polar orthorhombic Hf$_{0.5}$Zr$_{0.5}$O$_2$ whose cation sites are 6.25% Gd and 3.12% Ge, with 1.56% of the O sites vacant to compensate, fully relaxed, single Zr$_{15}$Hf$_{14}$Gd$_2$GeO$_{63}$ SQS
functional: r2SCAN+rVV10
average anion off-centering along the polar direction, relative to the fluorite sites: 0.250 angstrom

Hf$_{0.5}$Zr$_{0.5}$O$_2$:Mg (Pca2₁, 6.25% cation-site substitution, 3.12% of O sites vacant for charge balance), (001) film, biaxial strain ε = +2%, one quasi-random cation arrangement in a Hf$_{15}$Zr$_{15}$Mg$_2$O$_{62}$ cell
functional: r2SCAN+rVV10
average anion off-centering along the polar direction, relative to the fluorite sites: 0.228 angstrom